DFT results

## gaseous RhBr2, name: rhodium dibromide
B2GP-PLYP-D3(BJ)//ωB97X-D3(BJ) results
remark: not checked against measurements; a ground state's spin is unsure; spin-contaminated
adiabatic ionization energy: 9.49 eV

## gaseous Si2H3, name: disilenyl radical
ωB97M-V//ωB97X-D3(BJ) results
adiabatic ionization energy: 7.32 eV
adiabatic electron affinity: 2.08 eV

## gaseous AlCl3(AsH3), name: (arsine)trichloroaluminium
r2SCAN-D4//ωB97X-D3(BJ) results
remark: not checked against measurements; DFT may falsely share the charge between the ion's pieces
adiabatic ionization energy (the cation is in loosely held pieces): 9.65 eV

## gaseous AlH, name: aluminium monohydride
r2SCAN-D4//ωB97X-D3(BJ) results
adiabatic ionization energy: 8.01 eV

## gaseous ZnMe(OMe2), name: (dimethyl ether)(methyl)zinc
ωB97M-V//ωB97X-D3(BJ) results
remark: not checked against measurements
adiabatic ionization energy: 5.15 eV

## gaseous Ni(OH)(acac), name: (acetylacetonato)(hydroxo)nickel
PBE0-D3(BJ)//ωB97X-D3(BJ) results
remark: not checked against measurements; a ground state's spin is unsure
adiabatic ionization energy: 8.45 eV

## gaseous Rh(O2CH)2, name: bis(formato)rhodium
CCSD(T)//ωB97X-D3(BJ) results
remark: not checked against measurements; a ground state's spin is unsure
adiabatic ionization energy: 9.21 eV

## gaseous CF3CH2CHF2, name: 1,1,1,3,3-pentafluoropropane
B2GP-PLYP-D3(BJ)//ωB97X-D3(BJ) results
remark: the ion is at best metastable
adiabatic ionization energy: 12.06 eV

## gaseous nPrCHO, name: butanal
r2SCAN-D4//ωB97X-D3(BJ) results
adiabatic ionization energy: 9.32 eV

## gaseous MoO2ClI, name: chloroiododioxomolybdenum
r2SCAN-D4//ωB97X-D3(BJ) results
remark: not checked against measurements; includes a large, rough spin-orbit shift
adiabatic ionization energy: 10.11 eV

## gaseous CH3CH2SCH2
ωB97M-V//ωB97X-D3(BJ) results
remark: not checked against measurements
adiabatic ionization energy: 6.81 eV

## gaseous BF3, name: boron trifluoride
ωB97M-V//ωB97X-D3(BJ) results
remark: unsure, as CCSD(T) disagrees; may be wrong, to judge by measurements
adiabatic ionization energy: 15.22 eV

## gaseous CH2NH2, name: aminomethyl radical
r2SCAN-D4//ωB97X-D3(BJ) results
adiabatic ionization energy: 6.46 eV

## gaseous RuHF, name: fluorohydridoruthenium
B2GP-PLYP-D3(BJ)//ωB97X-D3(BJ) results
remark: not checked against measurements; a ground state's spin is unsure
adiabatic ionization energy: 8.94 eV
vertical electron affinity: 1.80 eV
adiabatic electron affinity: 1.92 eV

## gaseous AlH(iPr), name: hydrido(isopropyl)aluminium
PBE0-D3(BJ)//ωB97X-D3(BJ) results
adiabatic ionization energy: 6.51 eV

## gaseous RuO3, name: ruthenium trioxide
B2GP-PLYP-D3(BJ)//ωB97X-D3(BJ) results
remark: not checked against measurements; the double hybrid and the other functionals disagree; spin-contaminated
adiabatic ionization energy: 12.92 eV
anion vertical detachment energy: 2.29 eV

## gaseous GaF2(NH2), name: amidodifluorogallium
PBE0-D3(BJ)//ωB97X-D3(BJ) results
remark: not checked against measurements
adiabatic ionization energy: 10.20 eV
adiabatic electron affinity: 1.00 eV
anion vertical detachment energy: 2.11 eV

## gaseous GaMe2(NH2), name: amidodimethylgallium
CCSD(T)//ωB97X-D3(BJ) results
remark: not checked against measurements
adiabatic ionization energy: 8.69 eV

## gaseous Mn(OH)2, name: dihydroxomanganese
B2GP-PLYP-D3(BJ)//ωB97X-D3(BJ) results
remark: not checked against measurements
adiabatic ionization energy: 9.44 eV

## gaseous CF3CH2CF2
ωB97M-V//ωB97X-D3(BJ) results
remark: not checked against measurements
adiabatic ionization energy: 8.15 eV

## gaseous AlBr2(SMe2), name: dibromo(dimethyl sulfide)aluminium
ωB97M-V//ωB97X-D3(BJ) results
remark: not checked against measurements
adiabatic ionization energy: 5.87 eV

## gaseous GeBrI3, name: bromotriiodogermane
PBE0-D3(BJ)//ωB97X-D3(BJ) results
remark: not checked against measurements
adiabatic ionization energy (the cation is rearranged): 9.10 eV
adiabatic electron affinity: 2.68 eV

## gaseous ZnEt2, name: diethylzinc (DEZ)
B2GP-PLYP-D3(BJ)//ωB97X-D3(BJ) results
remark: not checked against measurements
adiabatic ionization energy: 8.09 eV

## gaseous PH3, name: phosphine
B2GP-PLYP-D3(BJ)//ωB97X-D3(BJ) results
remark: not checked against measurements
adiabatic ionization energy: 9.68 eV